First-principles data

m-ZrO2, (Ge_Zr–Sr_Zr) defect complex, charge -1, spin 1/2, about C1 symmetry, nucleus: Zr with 7 O at 2.00 to 2.36 Å, 2.15 Å from the atom with the most spin
functional: DD-PBE0 on HSE06 geometries
remark: this charge is never the stable one
quadrupole coupling eQVzz/h of ⁹¹Zr: -43.6 MHz
net spin on the atom (in its Voronoi cell): -0.016 electrons